{"compound": "protolytic elimination of CH₄ from SiCl₂(CH₃)₂ + HCl to form SiCl₃CH₃ in the gas phase", "method": "PW6B95-D3(BJ)//ωB97X-D3(BJ)", "remark": "the same calculation in ωB97M-V missed its lab check on activation energies", "enthalpic barrier at 298 K from infinitely separated reactants along the singlet reaction path [kJ mol⁻¹]": 177.1}
{"compound": "gas-phase oxidative addition of SiH₂Cl₂ at Rh(C₂H₄)₂(acac) to form RhH(SiHCl₂)(C₂H₄)₂(acac)", "system": "acac: acetylacetonate", "method": "ωB97M-V//ωB97X-D3(BJ)", "remark": "this method missed its lab check on activation energies", "enthalpic barrier at 298 K from infinitely separated reactants along the singlet reaction path [kJ mol⁻¹]": 8.7}
{"compound": "ligand-exchange pathway from TaBr₅ + SiH₂I₂ to TaBr₄I + SiH₂BrI in the gas phase", "method": "PBE0-D3(BJ)//ωB97X-D3(BJ)", "remark": "not checked against measurements", "enthalpic barrier at 298 K from infinitely separated reactants along the singlet reaction path [kJ mol⁻¹]": 52.6}
{"compound": "protolytic elimination of H₂ from SiH₂Cl₂ + CH₃SH to form SiHCl₂SCH₃ in the gas phase", "method": "ωB97M-V//ωB97X-D3(BJ)", "remark": "this method missed its lab check on activation energies", "enthalpic barrier at 298 K from infinitely separated reactants along the singlet reaction path [kJ mol⁻¹]": 175.9}
{"compound": "protolytic elimination of CH₄ from SiF₃CH₃ + HF to form SiF₄ in the gas phase", "method": "PBE0-D3(BJ)//ωB97X-D3(BJ)", "remark": "the same calculation in ωB97M-V missed its lab check on activation energies", "enthalpic barrier at 298 K from infinitely separated reactants along the singlet reaction path [kJ mol⁻¹]": 136.7}
{"compound": "the gas-phase protolysis MoF6 + HBr → MoBrF5 + HF", "method": "PBE0-D3(BJ)//ωB97X-D3(BJ)", "remark": "the same calculation in ωB97M-V missed its lab check on activation energies; part of the path wasn't followed, so the barrier may be higher", "enthalpic barrier at 298 K from infinitely separated reactants along the singlet reaction path [kJ mol⁻¹]": 84.9}
{"compound": "the gas-phase protolysis MoO2Cl2 + PH3 → MoO2(PH2)Cl + HCl", "method": "PW6B95-D3(BJ)//ωB97X-D3(BJ)", "remark": "the same calculation in ωB97M-V missed its lab check on activation energies", "enthalpic barrier at 298 K from infinitely separated reactants along the singlet reaction path [kJ mol⁻¹]": 116.3}
{"compound": "vapor-phase conversion of IrCl₃ into Ir(C₂H₅)Cl₃I via CH₃CH₂I oxidative addition", "method": "CCSD(T)//ωB97X-D3(BJ)", "remark": "the same calculation in ωB97M-V missed its lab check on activation energies; part of the path wasn't followed, so the barrier may be higher; strong spin-orbit coupling is left out; backside and radical paths weren't searched; its basis overbinds saddles with such heavy atoms, so the barrier is probably too low", "enthalpic barrier at 298 K from infinitely separated reactants along the singlet reaction path [kJ mol⁻¹]": -40.4}
{"compound": "bimolecular gas-phase abstraction step NH₂ + Al(CH₃)₂Cl → NH₃ + Al(CH₂)(CH₃)Cl", "method": "r2SCAN-D4//ωB97X-D3(BJ)", "remark": "the same calculation in ωB97M-V missed its lab check on activation energies; the saddle lies below the separated products", "enthalpy of activation at 298 K (doublet pathway, from separated reactants) [kJ mol⁻¹]": -59.4}
{"compound": "vapor-phase conversion of RhH(CO)₃ into RhH₂F(CO)₃ via HF oxidative addition", "method": "CCSD(T)//ωB97X-D3(BJ)", "remark": "the same calculation in ωB97M-V missed its lab check on activation energies; its basis overbinds saddles with such heavy atoms, so the barrier is probably too low", "enthalpic barrier at 298 K from infinitely separated reactants along the singlet reaction path [kJ mol⁻¹]": 141.1}
{"compound": "insertion reaction Sn(CH₃)₄ + GeH₂ → Sn(GeH₂CH₃)(CH₃)₃ in the gas phase", "method": "ωB97M-V//ωB97X-D3(BJ)", "remark": "this method missed its lab check on activation energies", "enthalpic barrier at 298 K from infinitely separated reactants along the singlet reaction path [kJ mol⁻¹]": 11.6}
{"compound": "protolytic elimination of C₂H₆ from Ga(C₂H₅)₂(NH₂) + NH₃ to form Ga(C₂H₅)(NH₂)₂ in the gas phase", "method": "PBE0-D3(BJ)//ωB97X-D3(BJ)", "remark": "the same calculation in ωB97M-V missed its lab check on activation energies", "enthalpic barrier at 298 K from infinitely separated reactants along the singlet reaction path [kJ mol⁻¹]": 77.5}